Calculated properties

| compound | space group | case | functional | remark | result |
|---|---|---|---|---|---|
| unsupported 5-cation-layer ZrO2 (101) slab cleaved from the tetragonal P42/nmc phase | - | indexed on a 3.6 × 3.6 × 5.2 Å cell, with 1 HCl taken up on each face per 45 Å² cell | r²SCAN+rVV10 | the same calculation in HSE06 missed its lab check; sensitive to the arrangement of H; the k-mesh can miss a band edge | ionisation energy from the bulk band edge (mean of both faces) 8.14 eV |
| a-Hf0.5Zr0.5O2 film on a-SiO2 | - | interface 2 | HISS | one small model of the interface; the same calculation in HSE06 missed its lab check | valence band offset, EV(a-Hf0.5Zr0.5O2) − EV(a-SiO2) 0.61 eV; ΔEC = EC(a-SiO2) − EC(a-Hf0.5Zr0.5O2) 1.83 eV |
| SrPdGa3 | Cmcm, No. 63 | r2SCAN structure, axes c < a < b | r²SCAN + spin-orbit coupling | - | Sharvin conductance per unit area through the (111) plane 0.363 ×10¹⁵ S/m² |
| hydrogen interstitial defect in amorphous In-Ga-Sn oxide of metal composition In:Ga:Sn = 4:1:1 | - | 155-atom sample no. 1 | DFT-r2SCAN | a learned potential made the glass; the activation energy is too high, to judge by measurements | Em (long-range, from the deepest site), q = +1 1.43 eV |
| gas-phase dissociative ionization e⁻ + SiHMe(OEt) → SiHMe⁺ + OEt + 2 e⁻ | - | - | B2GP-PLYP-D3(BJ)//ωB97X-D3(BJ) | not checked against measurements; a structure keeps a stray imaginary mode | thermochemical threshold at 0 K 12.02 eV |
| *SiClI → *SiCl + *I on t-WSi2(112) (tetragonal phase, Si-terminated) | - | - | r²SCAN+rVV10//rev-vdW-DF2 | not checked against measurements | reaction energy at infinite separation of the adsorbed species -0.31 eV |
| reaction Ti(HN(CH3)2)Cp(NH)* → TiCp(NH)* + HN(CH3)2* on N/Ti-terminated TiN(100) | - | - | optB88-vdW//rev-vdW-DF2 | the same calculation in rev-vdW-DF2 missed its lab check; no saddle, as the path falls straight to the products | maximum energy along the proposed reaction path, relative to the adsorbed reactant 0.31 eV |
| Ru | P63/mmc | free-standing 1.71 nm thick (0001) film, 8 atomic layers | DFT-r2SCAN | - | relaxed interlayer distance between layers 1 and 2 from the top 2.050 Å; relaxed interlayer distance between layers 2 and 3 from the top 2.139 Å; relaxed interlayer distance between layers 3 and 4 from the top 2.136 Å |
| w-Al0.75Sc0.25N:La with La at 8.33% of cation sites | - | (0001) film at 0% biaxial strain, one quasi-random Al32Sc12La4N48 cell | DFT-r2SCAN | not checked against measurements | lattice parameter a 3.296 Å; cell length c 5.106 Å |
| rutile germanium dioxide | - | Ti dopant on a Ge site (Ti(Ge)), charge 0, atom: Ge with 6 O at 1.87 to 1.91 Å, 2.9 Å from the defect | HSE06 ΔSCF on r²SCAN geometries | such values missed their lab check | Ge 2p core-level binding energy shift from the defect-free crystal -0.03 eV |
| aqueous cleavage of the Si-O bond of Si(OH)2(O⁻)-OSiH3 (a cluster model of SiO2 in an alkali) by water | - | 3 further explicit waters, in pure water, associative path | r²SCAN-D4/SMD//B3LYP-D4 | this method missed its lab check | largest free energy barrier at 25 °C measured from the reactants or any preceding minimum 52.4 kJ/mol; per-bond log10 TST rate (rate in s⁻¹) in water alone at T = 25 °C 3.6 |
| SiBrI* on the Si-terminated hexagonal MoSi2(10-11) surface | - | - | rev-vdW-DF2 | the surface itself rearranges; some starts fell apart, so it may be short-lived | q_Bader(ads) -0.20 e; work function change upon adsorption at one adsorbate per 1.07 nm² -0.05 eV; highest unscaled harmonic adsorbate frequency ω_max 422 cm-1 |
| bare W(110) against amorphous Si3N4 having 4.3 NH2 and 4.3 NH sites per nm² | - | initial uptake of WCl5 after the inhibitor bis(dimethylamino)dimethylsilane (100 Pa; a layer with a one-molecule gap in each cell wherever it stays), precursor at 10 Pa | transition-state theory on r²SCAN+rVV10 (no better than guessing on published processes) | this method missed its lab check on sticking probabilities; first steps on ideal surfaces, not a film's selectivity; one patch of a glass that a learned potential made; the slab has a lower form; this approach missed its lab check on selectivity; uptake on W(110) may be too high | log10 of the W(110)/Si3N4 uptake rate ratio at 250 °C 0.0; log10 of the W(110)/Si3N4 uptake rate ratio at 400 °C 0.0 |
| the gas-phase reaction Nb(SiMe3)Cl4 → NbCl4 + SiMe3 | - | - | ωB97M-V//PBE0-D3(BJ) | not checked against measurements | bond dissociation enthalpy at 298 K 155.6 kJ/mol; reaction Gibbs energy, ΔrG, at T = 298 K and p = 1 bar 103 kJ/mol; reaction Gibbs energy, ΔrG, at T = 500 K and p = 1 bar 66 kJ/mol; reaction Gibbs energy, ΔrG, at T = 700 K and p = 1 bar 31 kJ/mol |
| amorphous phase of In-Ga-Zn-O with 3:1:2 cation stoichiometry | - | In atom (bonded to 6 O at 2.05 to 2.35 Å), defect-free, quenched sample 6 | HSE06 on r²SCAN geometries | such values missed their lab check, which had only other elements; a learned potential made the glass | C_Q(¹¹⁵In) -307 MHz |
| clean Si0.75Ge0.25(001)-2×1 | - | band of the antisymmetric Si-Cl stretch of Cl bonded to Si (one mode per cell) at the reacting site after the step SiH2Cl2(g) → SiHCl2* + H* (at the two atoms of one dimer (bare Si and bare Si)), 2.4 nm² cell | rev-vdW-DF2 | not checked against measurements; the product may have lower forms | per-cell infrared absorption intensity for light polarized normal to the surface 0.5 km/mol |